According to r²SCAN+rVV10, a surface O atom (bonded to 3 Hf, and to Zr of the adsorbate; 1.2 Å below the adsorbate-free surface's top heavy atom) beside the adsorbed product of the step O-Zr(NMe2)3* + H2O → O-Zr(NMe2)2(OH)* + HNMe2 (earlier: Zr(NMe2)4 binds at O-H and loses NMe2 as HNMe2) on hydroxylated monoclinic HfO2(-111) surface (2.3 terminal OH/nm², 2.3 bridging OH/nm²) (0.76 nm⁻² coverage) (remark: the product may have lower forms) has a shortest bond length O-Hf of 2.21 Å, a longest bond length O-Hf of 2.28 Å and a bond length O-Zr (to the adsorbate) of 2.18 Å.